First-principles data

orthorhombic Y3ScGe2C (Immm) by DFT (r2SCAN) => average net Bader charge per Y atom 1.70 e, average net Bader charge per Sc atom 1.58 e, average net Bader charge per Ge atom -2.22 e, average net Bader charge per C atom -2.25 e